{"formula": "amorphous In2O3", "case": "In atom (neighbours O at 2.08, 2.11, 2.14, 2.18 and 2.30 Å; nearest metal In at 3.21 Å; 2.23 Å from the defect) at an O vacancy (charge +1; the missing O was bonded to 4 In; nearest metals In at 1.9 Å, In at 2.2 Å, In at 2.2 Å, In at 2.7 Å and In at 4.0 Å)", "xc": "HSE06 on r2SCAN geometries", "remark": "not checked against measurements; a learned potential made the glass; it may ionize in a larger cell; this method's Ga and In couplings were 30 to 70% too small in two measured radicals; the isotropic part lacks core polarization; this form is never the stable one in HSE06", "isotropic hyperfine constant A_iso of ¹¹⁵In [MHz]": 87.0, "¹¹⁵In hyperfine coupling tensor principal component (smallest in magnitude) [MHz]": 78.0, "principal value of A(¹¹⁵In) with the second-largest magnitude [MHz]": 80.0, "A_max(¹¹⁵In) (hyperfine principal value of largest magnitude) [MHz]": 103}
{"formula": "amorphous 2:1:1 indium-gallium-zinc oxide", "case": "O atom (bonded to 3 In and 1 Ga; 2.66 Å from the defect) at interstitial H (charge -1; as a hydroxyl; nearest metals Ga at 2.4 Å, In at 2.7 Å, In at 2.9 Å, Zn at 2.9 Å and In at 3.1 Å)", "xc": "LAK on r2SCAN geometries", "remark": "such values missed their lab check; a learned potential made the glass; the structure isn't a minimum in HSE06; it may ionize in a larger cell; metals trap two of the electrons, and in HSE06 such forms are almost never as stable as charge +1; includes a lasting rearrangement of the glass", "¹⁷O quadrupolar coupling constant C_Q [MHz]": -2.59}
{"formula": "bare Ru(0001)", "case": "RuO4 adsorbed on a full inhibitor layer of ethanethiol (bound by EtSH → C2H5S* + ½ H2; 6.3 per nm²), less one molecule per cell,, 1.57 nm² cell", "xc": "r2SCAN+rVV10", "remark": "the inhibitors move aside, over an unknown barrier", "shortest O–Ru distance between the molecule and the surface (O in the molecule, Ru in the surface) [Å]": 1.94, "precursor Ru height relative to the top of the undisturbed layer (highest heavy atom) [Å]": -1.8, "net QTAIM (Bader) charge of the adsorbed species [e]": -1.57}
{"formula": "gaseous InH2Me", "case": "name: dihydrido(methyl)indium", "xc": "ωB97X-D3(BJ)", "Hirshfeld atomic charge of In [e]": 0.50, "net Hirshfeld charge on each monatomic H ligand of the central In [e]": -0.15, "charge on the methyl ligand from Hirshfeld population analysis [e]": -0.19}
{"formula": "YAuIn", "sg": "P-62m", "case": "r2SCAN structure", "xc": "r2SCAN + SOC", "Fermi velocity averaged over the Fermi surface [×10⁵ m/s]": 5.65}
{"formula": "cyclo[CH(O)CH2CH2CHCHCH2CH2CH]* + * → cyclo[CCH2CH2CH(O)CHCH2CH2CH]* + H* over Rh(111)", "xc": "harmonic transition-state theory on r2SCAN+rVV10//rev-vdW-DF2", "remark": "the same calculation in rev-vdW-DF2 missed its lab check on barriers; the slab's lower magnetic state isn't used", "log10 of the forward rate coefficient in s⁻¹ at 200 °C": 11.7, "log10 of the forward rate coefficient in s⁻¹ at 300 °C": 11.9, "log10 of the forward rate coefficient in s⁻¹ at 400 °C": 12.1, "log10(k_rev/s⁻¹) at 300 °C, per site at unit coverages": 6.1}
{"formula": "solid Al3(OMe)3Cl6", "case": "molecular crystal, space group P21/c, 4 formula units per primitive cell", "xc": "PBE0-D4//rev-vdW-DF2", "remark": "the same calculation in rev-vdW-DF2 missed its lab check on differences between like compounds; melting and decomposition are ignored; this method overstates metal-organics' vapor pressures, on average over tenfold", "common logarithm of the equilibrium vapor pressure in Pa at 25 °C": -2.2, "common logarithm of the equilibrium vapor pressure in Pa at 75 °C": 0.6, "common logarithm of the equilibrium vapor pressure in Pa at 125 °C": 2.7, "common logarithm of the equilibrium vapor pressure in Pa at 175 °C": 4.3, "solid–vapour equilibrium temperature at 1 Torr [K]": 383}
{"formula": "H_O (one H on an O site) in amorphous In-Ga-Zn oxide with In:Ga:Zn = 1:4:1", "case": "charge -1, with H bonded to Ga at 1.56 Å, and 2.56 Å from the nearest O", "xc": "r²SCAN", "remark": "a learned potential made the glass; this method's wavenumbers just missed their lab check", "highest harmonic vibrational frequency of H [1/cm]": 1912, "net atomic charge of H from Bader analysis [e]": -0.40}
{"formula": "pair of bare Cu(111) and, as its reference, amorphous SiO2 with 4.1 OH/nm²", "case": "initial uptake of Hf(NO3)4 after the inhibitor aniline (100 Pa; a full layer wherever it stays), precursor at 10 Pa", "xc": "transition-state theory on rev-vdW-DF2//r2SCAN+rVV10 (no better than guessing on published processes)", "remark": "this method missed its lab check on sticking probabilities; first steps on ideal surfaces, not a film's selectivity; one patch of a glass that a learned potential made; the slab has a lower form; this approach missed its lab check on selectivity; uptake on Cu(111) is rough", "log10 of the uptake rate ratio of Cu(111) to SiO2 at 150 °C": 4.7, "log10 of the uptake rate ratio of Cu(111) to SiO2 at 250 °C": 5.0, "log10 of the uptake rate ratio of Cu(111) to SiO2 at 350 °C": 5.2}
{"formula": "interstitial S inside the layer in free-standing monolayer MoSSe (Janus 2H)", "xc": "r2SCAN+rVV10", "remark": "the same atoms are lower as another defect; such values missed their lab check", "(2+/+) double donor level above the valence band [eV]": -0.37, "(2+/+) double donor level below the conduction band [eV]": 2.04, "Fermi-level position of the +2/+1 charge-state transition, with the vacuum level as zero [eV]": -6.25, "(+/0) donor level above the valence band [eV]": 0.34, "(+/0) donor level below the conduction band [eV]": 1.33, "Fermi-level position of the +1/0 charge-state transition, with the vacuum level as zero [eV]": -5.54}
{"formula": "amorphous Ta2O5 with 4.7 OH per nm²", "case": "reaction O-H* + Mo(cht)(CO)3 → O-Mo(CO)3(cht·H)* (Mo(cht)(CO)3 = tricarbonyl(cycloheptatriene)molybdenum), 1.27 nm² cell, gas at 10 Pa", "xc": "transition-state theory on HSE06-D3(BJ)//r2SCAN+rVV10", "remark": "r2SCAN+rVV10 missed its lab check on sticking probabilities; one patch of a glass that a learned potential made; the product can fall back, so it assumes a further step that takes 1 s; the saddle may be that of another motion; the slab has a lower form; with estimated vibrations", "log10 of the net rate per site in s⁻¹ at 150 °C, ignoring competing reactions": -7.7, "log10 of the net rate per site in s⁻¹ at 250 °C, ignoring competing reactions": -6.6, "log10 of the net rate per site in s⁻¹ at 350 °C, ignoring competing reactions": -7.7, "log10 of the net rate per site in s⁻¹ at 450 °C, ignoring competing reactions": -8.8}
{"formula": "TiBr adsorbed on Al-terminated Al3Ti(110)", "xc": "RPBE//rev-vdW-DF2", "remark": "the same calculation in rev-vdW-DF2 missed its lab check; the program warned about an electronic state", "formation energy relative to Ti(s), HBr(g) and H2(g) [eV]": -1.57}
{"formula": "alpha-alumina", "case": "oxygen-site chlorine, charge +1, no free-carrier scattering, 1e20 defects/cm³", "xc": "PBEsol (partly with r2SCAN force constants) + T-matrix and Boltzmann transport", "remark": "the same calculation in r2SCAN missed its lab check on dopants that give free carriers", "mean phonon-defect scattering rate τ⁻¹ at 2 THz from the mass perturbation V_M alone [ns⁻¹]": 0.043, "mean phonon-defect scattering rate τ⁻¹ at 3 THz from the mass perturbation V_M alone [ns⁻¹]": 0.24, "mean phonon-defect scattering rate τ⁻¹ at 4 THz from the mass perturbation V_M alone [ns⁻¹]": 0.88, "mean phonon-defect scattering rate τ⁻¹ at 6 THz from the mass perturbation V_M alone [ns⁻¹]": 8.8, "mean phonon-defect scattering rate τ⁻¹ at 8 THz from the mass perturbation V_M alone [ns⁻¹]": 25, "mean phonon-defect scattering rate τ⁻¹ at 12 THz from the mass perturbation V_M alone [ns⁻¹]": 29}
{"formula": "gas-phase reaction [Ti(SH)4]2 → 2 Ti(SH)4", "xc": "a collision-limit estimate on CCSD(T)//PBE0-D3(BJ)", "remark": "not checked against measurements", "maximum possible log10 k∞ at 200 °C, k∞ in s⁻¹": 10.4, "maximum possible log10 k∞ at 300 °C, k∞ in s⁻¹": 12.2}
{"formula": "Si52N56H16 model of Si-rich a-SiN:H with 13% hydrogen content", "case": "reaction Si-H + HF → Si-F + H2 of one molecule with one Si-H bond, at one 1.48 Å bond picked as typical, with the attacked Si bonded to 1 H and 3 N, and the leaving H to 1 Si, in the product", "xc": "r2SCAN+rVV10", "remark": "the glass is a bond-switching model", "Si–F_mol distance at the attacked Si [Å]": 1.60}
{"formula": "O adatom overlayer on N/Ti-terminated TiN(100)", "case": "1.07 nm² cell", "xc": "RPBE//rev-vdW-DF2", "remark": "not checked against measurements", "E_f per adsorbate at 0.9 nm⁻² (average, referenced to O2(g)) [eV]": -2.93, "E_f per adsorbate at 3.7 nm⁻² (average, referenced to O2(g)) [eV]": -2.66, "E_f per adsorbate at 5.6 nm⁻² (average, referenced to O2(g)) [eV]": -2.41}
{"formula": "gaseous GeMeBr3", "case": "name: tribromo(methyl)germane", "xc": "r2SCAN-D4//ωB97X-D3(BJ)", "remark": "not checked against measurements", "vertical ionization energy [eV]": 9.89, "adiabatic ionization energy [eV]": 9.72, "vertical first electron affinity [eV]": 0.44, "adiabatic electron affinity E_ea [eV]": 1.74, "vertical detachment energy of the anion [eV]": 3.02}
{"formula": "gas-phase ion-pair formation e⁻ + Zr(OtBu)4 → Zr(OtBu)3⁺ + OtBu⁻ + e⁻", "xc": "ωB97M-V//ωB97X-D3(BJ)", "remark": "not checked against measurements", "thermodynamic energy threshold E_thr at 0 K [eV]": 8.81}
{"formula": "interstitial O in amorphous In-Ga-Zn oxide (In:Ga:Zn = 5:1:6)", "case": "charge 0, as a peroxide ion, with O bonded to Zn at 2.00 Å, In at 2.18 Å, and O bonded to Zn at 2.05 Å, In at 2.20 Å, In at 2.34 Å", "xc": "r²SCAN", "remark": "a learned potential made the glass", "distance between the two bonded oxygen atoms [Å]": 1.532, "harmonic frequency of the defect's highest localized mode with the host clamped [1/cm]": 811, "avg. Bader charge per atom of that O [e]": -0.72}
{"formula": "amorphous indium zinc oxide with an atomic In:Zn ratio of 5:1", "case": "O atom (of a hydroxyl; neighbours In at 2.10 Å (which has 5 O), In at 2.23 Å (5 O), In at 2.30 Å (5 O); H at 0.974 Å; 0.97 Å from the defect) at interstitial H (charge -1; as a hydroxyl; nearest metals In at 2.4 Å, In at 2.7 Å, In at 2.7 Å, In at 2.7 Å and In at 2.8 Å)", "xc": "HSE06 on r2SCAN geometries", "remark": "such values missed their lab check; a learned potential made the glass; it may ionize in a larger cell; metals trap two of the electrons, and in HSE06 such forms are almost never as stable as charge +1", "¹⁷O quadrupolar coupling constant C_Q [MHz]": -6.10, "electric field gradient asymmetry parameter": 0.62}
{"formula": "amorphous indium zinc oxide with an atomic In:Zn ratio of 1:1", "case": "O atom (bonded to 3 In at 2.05 to 2.20 Å), defect-free, quenched sample 2", "xc": "HSE06 on r2SCAN geometries", "remark": "such values missed their lab check; a learned potential made the glass", "¹⁷O quadrupolar coupling constant C_Q [MHz]": 4.16}
{"formula": "amorphous Si3N4 with 4.3 NH2 and 4.3 NH per nm²", "case": "reaction N-H* + benzaldehyde → N-(benzaldehyde·H)*, 1.16 nm² cell, gas at 10 Pa", "xc": "transition-state theory on optB88-vdW//r2SCAN+rVV10", "remark": "r2SCAN+rVV10 missed its lab check on sticking probabilities; its edge-sharing tetrahedra may be unusually reactive; one patch of a glass that a learned potential made; the slab has a lower form", "E_a(from adsorbed state, 250 °C) in the Arrhenius rate law [eV]": 1.04, "log10 k_fwd (k_fwd in s⁻¹, adsorbed reactant) at 250 °C": -0.1, "log k_b (base 10, backward reaction, s⁻¹) at 250 °C": 1.4, "base-10 logarithm of the per-site forward rate in s⁻¹ at 250 °C, assuming no reverse reaction": -5.5}
{"formula": "amorphous SiO2 with 4.1 OH per nm²", "case": "band of the skeletal bend at CH bonded to two C and Hf (the lower in wavenumber of 2 such; 2 modes per cell) at the reacting site before the step O-H* + O-Hf(C5H5)(NMe2)2* → (O)2Hf(C5H5)(NMe2)* + HNMe2 (earlier: HfCp(NMe2)3 binds at O-H and loses NMe2 as HNMe2), 1.5 nm² cell", "xc": "r2SCAN+rVV10", "remark": "not checked against measurements; one small patch, and a learned potential made the glass", "absolute IR intensity A per cell (E-field perpendicular to the surface) [km/mol]": 0.4}
{"formula": "dinickel silicide", "sg": "Pnma, no. 62", "case": "Si–vacancy pair on the Ni sublattice", "xc": "GGA-PBEsol", "remark": "not checked against measurements", "E_bind (positive = bound) for Ni vacancy and Si on Ni's site [eV]": 0.28}
{"formula": "gaseous AlMe(OtBu)⁻", "case": "singlet, anion of: (tert-butoxo)(methyl)aluminium", "xc": "ωB97X-D3(BJ)", "ZPE correction [eV]": 4.347}
{"formula": "one Cr atom on unsupported monolayer h-BN with one missing N atom", "case": "where it lands from below", "xc": "r2SCAN+rVV10", "atoms-in-molecules (AIM) charge on Cr [e]": 0.52, "local magnetic moment on the Cr atom from Hirshfeld partitioning [μB]": 2.78, "total spin moment M_tot [μB]": 3, "closest Cr–B distance [Å]": 2.03}
{"formula": "AlH2(CH3)* → AlH(CH3)* + H* on the Al-terminated Al3Ta(110) surface", "xc": "RPBE//rev-vdW-DF2", "remark": "this method puts whole depositions too far uphill", "energy change of the surface reaction, each species adsorbed on its own [eV]": 0.68}
{"formula": "free pair of neutral beryllium and nickel atoms", "case": "lowest electronic state found, relative to the separate atoms", "xc": "scalar-relativistic LDA", "remark": "not checked against measurements", "potential energy of interaction with the atoms 0.1 Å apart [eV]": 8021.9, "potential energy of interaction with the atoms 0.125 Å apart [eV]": 5599.3, "potential energy of interaction with the atoms 0.15 Å apart [eV]": 4087.6, "potential energy of interaction with the atoms 0.2 Å apart [eV]": 2346.4, "potential energy of interaction with the atoms 0.25 Å apart [eV]": 1437.8, "potential energy of interaction with the atoms 0.3 Å apart [eV]": 930.6}
{"formula": "diamond cubic silicon", "case": "interstitial titanium, net spin 2 μB at charge +2 and 3 μB at charge +1", "xc": "HSE06", "remark": "this level is far from its measurements", "(2+/+) double donor level above the valence band [eV]": 0.13, "(2+/+) double donor level below the conduction band [eV]": 1.01, "lab value": "Si (Fd-3m): defect level above the valence band 0.26 eV (for Ti, double donor (+/++), interstitial), defect level above the valence band 0.25 eV (for Ti, double donor (+/2+), interstitial)"}
{"formula": "clean NiAl(110)", "case": "tetrakis(dimethylamido)hafnium adsorbed on a full inhibitor layer of aniline (bound by aniline → C6H6N* + ½ H2; 4.3 per nm²), less one molecule per cell,, 0.92 nm² cell", "xc": "r2SCAN+rVV10", "remark": "not checked against measurements; crowded by its periodic images", "molecular ΔE_ads (negative for binding) [eV]": -0.83}
{"formula": "SiN* → N* + Si* on Mo(110)", "xc": "harmonic transition-state theory on rev-vdW-DF2", "remark": "this method missed its lab check on barriers", "log10 of the forward rate coefficient in s⁻¹ at 200 °C": 9.8, "log10 of the forward rate coefficient in s⁻¹ at 300 °C": 10.4, "log10 of the forward rate coefficient in s⁻¹ at 400 °C": 10.7, "log10(k_rev/s⁻¹) at 300 °C, per site at unit coverages": 6.7}
{"formula": "Zr2Ni3Si4", "sg": "Cmce, no. 64", "case": "r2SCAN structure, axes a < c < b", "xc": "GGA-PBEsol", "areal ballistic conductance for transport normal to the (111) plane [×10¹⁵ S/m²]": 0.409}